Simulation summary

compound  system  functional  remark  Ga 2p XPS binding energy shift vs. the mean over Ga atoms in the defect-free film [eV]
amorphous Ga-Zn mixed oxide with a molar Ga-to-Zn ratio of 1:2  Ga atom (neighbours O at 1.82, 1.82 and 1.88 Å; H at 1.64 Å; nearest metal Zn at 2.80 Å; 1.64 Å from the defect) at an O vacancy holding two H (charge 0; as two H on metals; the missing O was bonded to 2 Ga and 1 Zn; nearest metals Ga at 1.8 Å, Zn at 2.0 Å, Zn at 2.5 Å, Zn at 2.6 Å and Zn at 3.5 Å)  LAK ΔSCF on r2SCAN geometries  not checked against measurements; a learned potential made the glass; includes a lasting rearrangement of the glass  -0.15